Calculated properties

| Formula | Symmetry | Method | Calculated band gap [eV] |
|---|---|---|---|
| C7H6ClNO5 | P-1 | hybrid DFT (HSE06) | 3.19 |
| K10O3I4 | I4/mmm | hybrid DFT (HSE06) | 2.43 |
| CrVI4 | P-1 | hybrid DFT (HSE06) | 2.17 |
| Tl2PaI4Br2 | C2/m | hybrid DFT (HSE06) | 2.91 |
| RhPt2Zn | Cmmm | DFT (r2SCAN) | 0.00 |
| CaAgSb | P21/m | r²SCAN+rVV10 | 0.31 |
| Hf2Ti3N4 | P-3m1 | hybrid DFT (HSE06) | 0.00 |
| CaPd2O4 | I41/a | hybrid DFT (HSE06) | 0.00 |
| AcSnF7 | P21 | hybrid DFT (HSE06) | 7.55 |
| NiF3 | C2 | hybrid DFT (HSE06) | 2.11 |
| K2Se | Pnma | hybrid DFT (HSE06) | 2.95 |
| LiBa3OsO6 | R-3c | hybrid DFT (HSE06) | 2.76 |
| SnBr4 | P21/c | hybrid DFT (HSE06) | 3.65 |
| TaMn2Pt3 | P4/mmm | DFT (r2SCAN) | 0.00 |
| Gd2H4Te | R-3m | hybrid DFT (HSE06) | 1.96 |
| KCrUO6 | P21/c | hybrid DFT (HSE06) | 3.50 |
| BaHgGa2Cl8 | R-3 | hybrid DFT (HSE06) | 3.41 |
| C14H8N4S2 | P21/c | r²SCAN+rVV10 | 1.79 |
| FrNaSO4 | P21/m | hybrid DFT (HSE06) | 6.36 |
| MnCo3 | P-6m2 | DFT (r2SCAN) | 0.00 |
| C13H13NO3 | P-1 | hybrid DFT (HSE06) | 3.73 |
| CsGaH4 | Pnma | hybrid DFT (HSE06) | 5.95 |
| Cs2MnI5 | P4/mmm | r²SCAN+U+rVV10 | 0.00 |
| SrNF | C2/m | hybrid DFT (HSE06) | 2.01 |
| Na3Sc3SnO8 | R-3m | hybrid DFT (HSE06) | 5.04 |
| AgInSn | Cm | hybrid DFT (HSE06) | 0.00 |
| Co4MnSe8 | F-43m | hybrid DFT (HSE06) | 0.00 |
| CaPd(PO4)2 | P-3 | hybrid DFT (HSE06) | 3.16 |
| CsRb2CuO2 | Pnnm | hybrid DFT (HSE06) | 3.05 |
| Mg4HfPt5 | P4/mmm | DFT (r2SCAN) | 0.00 |
| Li2SrTiS4 | I-42m | hybrid DFT (HSE06) | 2.93 |
| C24H20Cd2Cl2N12O2 | P-1 | hybrid DFT (HSE06) | 2.80 |